Computed values

chlorine-passivated Si(100)-2×1 surface with one chlorine atom on each dimer atom, etch step (*Si)2(*SiCl)Si• + NF3(g) → (*Si)2(*SiCl)SiF + NF2(g) (the dangling bond taking F from NF3), 1.18 nm² slab model by HSE06-D3(BJ)//r2SCAN+rVV10 with a ωB97M-V cluster correction (remark: r2SCAN+rVV10 missed its lab check on barriers; semilocal DFT tends to lower or remove radicals' barriers) → E(TS) − E(adsorbed reactants) 0.35 eV, E(TS) − E(separated reactants) 0.23 eV, transition-state energy relative to the adsorbed products 3.59 eV, overall reaction barrier, taken as the greatest climb from any state to a later one on the energy profile including desorption 0.35 eV
amorphous Si3N4 with 4.3 NH2 and 4.3 NH per nm², reaction N-H* + Si2Cl6 → N-Si(SiCl3)Cl2* + HCl, 1.16 nm² cell by HSE06-D3(BJ)//r2SCAN+rVV10 (remark: r2SCAN+rVV10 missed its lab check on barriers; includes a surface proton's move; its edge-sharing tetrahedra may be unusually reactive; one patch of a glass that a learned potential made; the slab has a lower form) → ETS − EIS, with the adsorbed state as initial state (IS) 0.76 eV
Si₀.₅Ge₀.₅(100)-2×1 with one H saturating the dangling bond of each dimer atom, etch step (*Ge)(*GeH)(*Si)Si(OH) + H2O(g) → (*GeH)(*Si)Si(OH)2 + *GeH (H2O breaking the Si-Ge back bond), central Si, starting bonds to O/Si/Ge/Ge = 1.66/2.36/2.40/2.47 Å, dissociation of the 2.40 Å bond, 1.22 nm² per cell by RPBE//r2SCAN+rVV10 (remark: r2SCAN+rVV10 missed its lab check on barriers; one random arrangement of the alloy) → E(TS) − E(adsorbed reactants) 1.61 eV, E(TS) − E(separated reactants) 1.46 eV, activation energy of the reverse reaction 1.10 eV
hydroxylated α-Al₂O₃(0001) with 15.3 bridging OH/nm², reaction O-H* + O-GaEt2* → (O)2GaEt* + C2H6 (later ligand exchange; following O-H* + GaEt3 → O-GaEt2* + C2H6; the grafted Ga is bonded to one O and one OH of the surface), lateral cell area of 1.37 nm² by rev-vdW-DF2//r2SCAN+rVV10 (remark: r2SCAN+rVV10 missed its lab check on barriers) → Ea 1.00 eV, barrier for the back reaction of the adsorbed products 1.61 eV
dried amorphous SiO₂ surface exposing strained Si sites (free OH density 1.4 nm⁻²), reaction AsH3 → AsH2* + H* (opening one of the surface's Si-O bonds), slab cell with a surface area of 1.45 nm² by ωB97M-V//r2SCAN+rVV10 (remark: r2SCAN+rVV10 missed its lab check on barriers; one patch of a glass that a learned potential made; the slab has a lower form) → ETS − EIS, with the adsorbed state as initial state (IS) 1.33 eV, apparent barrier (transition state vs. separated reactants) 0.97 eV
clean (0001) surface of ruthenium, reaction Hf(NMe2)4 → C8H23HfN4* + H* (by C-H scission; Hf(NMe2)4 = tetrakis(dimethylamido)hafnium), slab cell with a surface area of 1.01 nm² by RPBE//r2SCAN+rVV10 (remark: r2SCAN+rVV10 missed its lab check on barriers; crowded by its periodic images) → ETS − EIS, with the adsorbed state as initial state (IS) 0.49 eV, apparent barrier (transition state vs. separated reactants) 0.85 eV
hydroxylated m-ZrO₂(1̄11) with 4.5 × 10¹⁴ bridging OH/cm², reaction O-H* + Mo(NtBu)2(NMe2)2 → O-Mo(NtBu)(NHtBu)(NMe2)2* (Mo(NtBu)2(NMe2)2 = bis(tert-butylimido)bis(dimethylamido)molybdenum), slab cell with a surface area of 1.33 nm² by ωB97M-V//r2SCAN+rVV10 (remark: r2SCAN+rVV10 missed its lab check on barriers; includes a rearrangement of the surface) → ETS − EIS, with the adsorbed state as initial state (IS) 0.47 eV
bare TiN(100), reaction RuCp2 → C10H9Ru* + H* (by C-H scission, with the H going to the surface's N; RuCp2 = bis(cyclopentadienyl)ruthenium) at a full inhibitor layer of butylphosphonic acid (bound by BuPO3H2 → PC4H10O3* + ½ H2; 5.6 per nm²), 1.78 nm² cell by optB88-vdW//r2SCAN+rVV10 (remark: not checked against measurements; a surface atom is drawn up, over an unknown barrier; from a constrained structure, not a true saddle; its electronic state is in doubt) → ETS − EIS, with the adsorbed state as initial state (IS) 14.73 eV